GaAs (F-43m), Cr on Ga's site at the Ga core of the perfect 60° dislocation, Burgers vector 1/2⟨110⟩, line along ⟨110⟩, glide plane (111), core structure: glide set, with a 5/7 ring and a single period, one defect per 16.0 Å of line / HSE06 on r2SCAN geometries (remark: not checked against measurements; includes the potential of a charged line, which depends on the cell) / transition level above the bulk valence band (0/-1, at the core) 0.41 eV
Si (Fd-3m, No. 227), Ge interstitial at the 90° Shockley partial dislocation, Burgers vector 1/6⟨112⟩, line along ⟨110⟩, glide plane (111), core structure: glide set, with the double-period reconstruction, one defect per 15.4 Å of line / r2SCAN (remark: not checked against measurements) / transition level above the bulk valence band (+1/0, at the core) 0.32 eV / transition level above the bulk valence band (0/-1, at the core) 0.51 eV / transition level above the bulk valence band (+2/0, in the bulk) 0.42 eV
InP (F-43m), N on P's site at the P core of the 90° Shockley partial, Burgers vector 1/6⟨112⟩, line along ⟨110⟩, glide plane (111), core structure: glide set, with the double-period reconstruction, one defect per 16.7 Å of line / r2SCAN (remark: not checked against measurements) / transition level above the bulk valence band (0/-2, at the core) 1.00 eV
AlAs (F-43m, No. 216), Si substituting for Al at the As core of a 90° Shockley partial, Burgers vector 1/6⟨112⟩, line along ⟨110⟩, glide plane (111), core structure: glide set, with the double-period reconstruction, one defect per 16.1 Å of line / r2SCAN (remark: not checked against measurements; includes the potential of a charged line, which depends on the cell) / transition level above the bulk valence band (-1/-3, at the core) 0.81 eV
GaN (P63mc), interstitial Na at the threading screw (c-type) dislocation, Burgers vector [0001], line along [0001], lowest core structure found, one defect per 10.4 Å of line / r2SCAN (remark: not checked against measurements) / transition level above the bulk valence band (+1/-1, at the core) 1.63 eV